First-principles data

## gas-phase reaction SiHF3 → SiF3 + H
r²SCAN-D4//PBE0-D3(BJ) results
remark: not checked against measurements
reaction enthalpy at 298 K: 398.3 kJ/mol

## the gas-phase reaction Zr(MeCp)2Me(OMe) + H2O → Zr(MeCp)2(OH)(OMe) + CH4
ωB97M(2)//PBE0-D3(BJ) results
remark: not checked against measurements
reaction enthalpy at 298 K: -145.8 kJ/mol

## the gas-phase reaction Ti(NHtBu)(NMe2)3 → Ti(NH2)(NMe2)3 + Me2C=CH2
ωB97M(2)//PBE0-D3(BJ) results
remark: not checked against measurements
reaction enthalpy at 298 K: 74.7 kJ/mol

## the gas-phase silylation AlH(CH3)2 + SiH4 → AlH(SiH3)(CH3) + CH4
r²SCAN-D4//ωB97X-D3(BJ) results
remark: not checked against measurements
reaction enthalpy at 298 K: -5.1 kJ/mol

## vapor-phase ligand metathesis of MoO₂Cl₂ with AlI₃ giving MoO₂ClI and AlClI₂
PW6B95-D3(BJ)//ωB97X-D3(BJ) results
remark: not checked against measurements
reaction enthalpy at 298 K: -11.0 kJ/mol

## gas-phase silylation Pt(CH3)2(cod) + SiH4 → Pt(SiH3)(CH3)(cod) + CH4, cod: 1,5-cyclooctadiene
PBE0-D3(BJ)//ωB97X-D3(BJ) results
remark: not checked against measurements
reaction enthalpy at 298 K: -98.5 kJ/mol

## MoF₆ + CH₃CH(CH₃)OH → Mo(CH₃CH(CH₃)O)F₅ + HF (protonolysis, gas phase)
PW6B95-D3(BJ)//ωB97X-D3(BJ) results
remark: the same calculation in ωB97M-V missed its lab check on transition metals' reaction enthalpies
reaction enthalpy at 298 K: -47.4 kJ/mol

## gas-phase reaction SeBr2 + H2O → SeBr(OH) + HBr
ωB97M(2)//PBE0-D3(BJ) results
remark: not checked against measurements
reaction enthalpy at 298 K: 59.2 kJ/mol